Task: estimate the r²SCAN result for C15 Co2Y.
Answer: interband ε2 at 0.5 eV 33, interband ε2 at 0.75 eV 36, interband ε2 at 1 eV 51, interband ε2 at 1.25 eV 40, interband ε2 at 1.5 eV 33 and interband ε2 at 2 eV 24

Q: What does r²SCAN give for WNb5Ta6 [Immm, #71]?
A: The interband ε2 at 3 eV is 18 and the interband ε2 at 5 eV is 22.